formula, space group, case, method, result
AsCsLi4PRb, Pmm2, -, PBEsol+D3(BJ), calculated direct band gap 0.904 eV
HgP4Si2Zn, I-4, -, LDA, calculated direct band gap 1.522 eV
mercury cadmium telluride HgCd2Te3, Pmn21, -, GW (G0W0 from r2SCAN), calculated direct band gap 0.763 eV
magnesium cadmium oxide MgCd2O3, P-3m1, biaxially strained by -0.75% in the (0001) plane, HSE06, calculated direct band gap 2.081 eV
rhombohedral Al4C3, -, -2.4% uniaxial strain parallel to [11-20], LAK, calculated direct band gap 2.486 eV
TiGeO4, I-4m2, +1% biaxial strain in the (001) plane, M06, calculated direct band gap 4.776 eV
BaBiSe3, C2/m, -, DD-PBE0+SOC, calculated direct band gap 1.123 eV
Sr2ScO3H, I4mm, on the lattice of Sr2AlO3H, DD-r2SCANH, calculated direct band gap 6.814 eV
Cs3F3O3Te, R3, -, HSE06, calculated direct band gap 4.781 eV
strontium magnesium tin nitride SrMg3SnN4, Cm, biaxially strained by +1.5% in the (001) plane, evGW@r2SCAN, calculated direct band gap 2.518 eV
RbCsMgBrCl3, I4mm, +1% biaxial strain in the (001) plane, r2SCAN, calculated direct band gap 5.341 eV
ordered MgS0.5Se0.5, R-3m, biaxially strained by -0.5% in the (0001) plane, TASK, calculated direct band gap 5.127 eV
Ca4Ge3HfO12, P-1, -, DD-RSH-CAM, calculated direct band gap 6.629 eV
SnGe3O4, P1, +0.75% biaxial strain in the (001) plane, TASK, calculated direct band gap 2.799 eV
MgSeTe4Zn4, Imm2, using the CdZn4SeTe4 cell parameters, HSE06, calculated direct band gap 2.237 eV
Ge2S2Se4Te, C2, using the Sn2TeSe4S2 cell parameters, HSE06, calculated direct band gap 1.386 eV
Al3As4In3Sb2, P3m1, "-3% (11-20) biaxial strain, out-of-plane dimension fixed", LDA, calculated direct band gap 0.154 eV
InGa2AlO6, R-3, -0.75% biaxial strain in the (0001) plane, HLE16, calculated direct band gap 3.955 eV
scandium indium aluminum nitride ScIn2AlN4, C2/m, -, DD-r2SCANH, calculated direct band gap 3.192 eV
Mg2Zn2S3Se, Pm, -1.6% uniaxial strain along [010], r2SCAN, calculated direct band gap 2.816 eV
Pb3SeTe5Zn3, P3m1, under 1.5 GPa, B1WC, calculated direct band gap 1.148 eV
Sr2CaPbTe4, P2/m, +0.5% uniaxial strain along [001], HSE06, calculated direct band gap 2.818 eV; total energy per atom referenced to zero strain 0.131 meV per atom; uniaxial tensile stress (negative in compression) 0.238 GPa
BeS4SeZn4, R3m, -, r2SCAN0, calculated direct band gap 4.075 eV
gallium niobium fluoride GaNbF6, Fm-3m, -, GW (G0W0 from HSE06), calculated direct band gap 8.017 eV